First-principles data

- Ga$_8$PAs$_7$ (No. 8), +1.8% shear strain between [001] and [010]: GGA-PBE (remark: doubtful: the gap is so narrow that the bands may be inverted) m$_h$* (harmonic average over directions) 0.054 m₀